Computed values

Ta3CrRu4 (Im-3m) by PET-OMat-S (machine-learned potential) → formation enthalpy -0.20 eV atom⁻¹
tetragonal SrCa2LaNi (P4/mmm) by DFT-r2SCAN → density of states within about 0.4 eV of the Fermi energy 0.860 states/eV per atom